Sn2Si5C6Ge [P1] by r²SCAN => unit-cell parameter a 3.196 Å, cell parameter along the b axis 5.800 Å, c 10.11 Å